r2SCAN predicts that Y2MoO4(SeO3)2 (P-1) has a shortest Se–O distance of 1.69 Å, a shortest Mo–O distance of 1.75 Å and a shortest Y–O distance of 2.32 Å.